DFT results

Formula & Case & Method & Remark & ΔE‡ measured from the separated reactants [eV] & Reverse activation energy from an intermediate [eV] \\
\hline
α-cristobalite SiO2(101) with 4.9 single silanols per nm² & etch step (*CH2)(*O)2SiF + HF(g) + NH3(g) → (*CH2)(*O)SiF2 + *OH + NH3(g) (HF breaking the Si-O back bond, with NH3 as the proton's relay; CH2 in place of one of the site's O neighbours), 1.63 nm² cell & RPBE//r²SCAN+rVV10 & r2SCAN+rVV10 missed its lab check on barriers & 0.44 & 0.01 \\